[SevenNet-0 (machine-learned potential)] Pb₂Sn₂HgS₅ [Cm], Cm order with 38% unlike pairs: E_rel (reference: Cm ordering, 14% unlike pairs) = 2.012 meV per atom